First-principles data

[r2SCAN+rVV10] triclinic C12H8CdN2O3S2 (P-1, No. 2): occupation n_2p per C atom = 2.8, band center ε_2p − E_VBM of occupied C states = -5.21 eV, occupation n_2p per O atom = 4.9, band center ε_2p − E_VBM of occupied O states = -3.48 eV, occupation n_3p per S atom = 3.0, band center ε_3p − E_VBM of occupied S states = -2.30 eV
[r2SCAN] tetragonal LaScSi (P4/nmm, No. 129): occupation n_5d per La atom = 2.2, barycentre of the filled part of the La 5d band referenced to the Fermi energy = -1.78 eV, occupation n_4f per La atom = 0.1, barycentre of the filled part of the La 4f band referenced to the Fermi energy = -1.48 eV, occupation n_3d per Sc atom = 1.8, barycentre of the filled part of the Sc 3d band referenced to the Fermi energy = -1.67 eV
[r2SCAN+rVV10] monoclinic SrSn2S3 (P2_1/c, No. 14): occupation n_5s per Sn atom = 1.8, band center ε_5s − E_VBM of occupied Sn states = -5.69 eV, occupation n_5p per Sn atom = 1.8, occupation n_3p per S atom = 4.9, band center ε_3p − E_VBM of occupied S states = -3.00 eV
[r2SCAN] HfZrRh2Cu2In2 (P-4m2): occupation n_5d per Hf atom = 3.0, barycentre of the filled part of the Hf 5d band referenced to the Fermi energy = -2.69 eV, occupation n_4d per Zr atom = 3.0, barycentre of the filled part of the Zr 4d band referenced to the Fermi energy = -2.49 eV, occupation n_4d per Rh atom = 8.4, barycentre of the filled part of the Rh 4d band referenced to the Fermi energy = -2.60 eV
[r2SCAN+rVV10] tetragonal RaBrF (P4/nmm, No. 129): occupation n_4p per Br atom = 5.8, band center ε_4p − E_VBM of occupied Br states = -0.63 eV, occupation n_2p per F atom = 5.8, band center ε_2p − E_VBM of occupied F states = -2.51 eV
[r2SCAN] orthorhombic SrCaAg4 (Imm2, No. 44): occupation n_4d per Ag atom = 9.9, barycentre of the filled part of the Ag 4d band referenced to the Fermi energy = -4.96 eV
[r2SCAN] trigonal BaYZn2Ge2 (P-3m1, No. 164): occupation n_4s per Ge atom = 1.6, barycentre of the filled part of the Ge 4s band referenced to the Fermi energy = -8.81 eV, occupation n_4p per Ge atom = 3.9, barycentre of the filled part of the Ge 4p band referenced to the Fermi energy = -2.51 eV
[r2SCAN+rVV10] monoclinic C12H9F6N4P (P2_1, No. 4): occupation n_2p per N atom = 3.3, band center ε_2p − E_VBM of occupied N states = -3.75 eV, occupation n_2p per F atom = 5.6, band center ε_2p − E_VBM of occupied F states = -4.10 eV
[r2SCAN] ZrRhIn (P-62m): occupation n_5p per In atom = 2.3, barycentre of the filled part of the In 5p band referenced to the Fermi energy = -2.73 eV
[r2SCAN] AcRhSbO (P4/nmm): occupation n_5s per Sb atom = 1.5, barycentre of the filled part of the Sb 5s band referenced to the Fermi energy = -10.29 eV, occupation n_5p per Sb atom = 3.3, barycentre of the filled part of the Sb 5p band referenced to the Fermi energy = -3.70 eV, occupation n_2p per O atom = 4.6, barycentre of the filled part of the O 2p band referenced to the Fermi energy = -4.17 eV
[r2SCAN] triclinic PbCuAsO4 (P-1, No. 2): occupation n_6s per Pb atom = 1.9, band center ε_6s − E_VBM of occupied Pb states = -6.41 eV, occupation n_6p per Pb atom = 1.0, band center ε_6p − E_VBM of occupied Pb states = -4.27 eV, occupation n_3d per Cu atom = 9.6, band center ε_3d − E_VBM of occupied Cu states = -1.15 eV
[r2SCAN] tetragonal YNi4Zn8 (I4/mmm, No. 139): occupation n_4d per Y atom = 2.7, barycentre of the filled part of the Y 4d band referenced to the Fermi energy = -2.65 eV, occupation n_3d per Ni atom = 9.0, barycentre of the filled part of the Ni 3d band referenced to the Fermi energy = -1.81 eV, occupation n_3d per Zn atom = 10, barycentre of the filled part of the Zn 3d band referenced to the Fermi energy = -7.48 eV